Compound, Symmetry, Method, Electron band mass [mₑ]
Mg5CdS2Se2Te2, P1, DFT (PBEsol), 0.19
tetragonal Ag2ZnTiS4, "I-4, No. 82", r2SCAN meta-GGA, 0.84
monoclinic Ag2SiSe3, "C2/c, No. 15", AK13, 0.19
monoclinic CsK2In2I5, "C2/m, No. 12", N12, 0.61
tetragonal BaAg2F8, "I422, No. 97", HSE06 hybrid DFT, 3.68
tetragonal SrCa2NAs, "P4/mmm, No. 123", HSE06 hybrid DFT, 0.19
monoclinic InSbV2O8, "P2, No. 3", DFT (PBEsol), 1.58
cubic Rb2AgBiCl6, "Fm-3m, No. 225", DFT (PBEsol), 0.37